[PET-OMAD-S (machine-learned potential)] CdGaSbSe (R3m, no. 160) (remark: without LO-TO splitting): top zone-centre optical mode = 220 cm^-1
[r2SCAN meta-GGA] cesium strontium cadmium chloride (Cs2SrCdCl6) (Fm-3m, no. 225), -0.8% biaxial strain in the (110) plane (remark: without LO-TO splitting): top zone-centre optical mode = 287 cm^-1
[HSE06 hybrid DFT] Ca2AuMg (P4/mmm) (remark: without LO-TO splitting): top zone-centre optical mode = 249 cm^-1
[rVV10] tin platinum selenide (Sn2PtSe6) (P-31m, no. 162) (remark: without LO-TO splitting): top zone-centre optical mode = 212 cm^-1